With B3LYP-D4/C-PCM, we obtain for the third intermediate in the aqueous cleavage of the Si-N bond of SiF3-NH2 (a cluster model of silicon nitride) by water (3 further explicit waters, in pure water, associative path; at this point: adduct) a length of the Si–N bond to the leaving group of 1.946 Å, a new Si–O bond length of 1.638 Å and a new bond–leaving group bond angle of 88 degrees. Calculations on the second transition state in the aqueous cleavage of the Si-N bond of Si(NH2)2(OH)-NH2 (a cluster model of silicon nitride) by acid hydrolysis with H3O⁺ (3 further explicit waters, etchant at 1 mol/L, associative path; at this point: 3 H transfers) with B3LYP-D4/C-PCM yield a length of the Si–N bond to the leaving group of 2.008 Å and an unsigned wavenumber of the imaginary mode of 209 cm⁻¹. With B3LYP-D4/C-PCM, we obtain for Si(NH₂)₂F-NHSiH₃ (silicon nitride cluster model) + HF₂⁻ in water at the first intermediate of Si-N cleavage (4 further explicit waters, etchant at 1 mol/L, associative path; at this point: adduct) a length of the Si–N bond to the leaving group of 1.738 Å. With ωB97X-D3(BJ), we obtain for the gas-phase reaction SiBr₄ + N₂H₄ → SiBr₃NHNH₂ + HBr a length of the new silicon–nitrogen bond in the first reaction product of 1.68 Å, a Si–N Mayer bond order in the first product (new bond) of 1.41, a Hirshfeld charge of Si in the first product of 0.32 e, a H-Br distance (new bond, second product) of 1.42 Å and a H–Br Mayer bond order in the second product (new bond) of 0.99.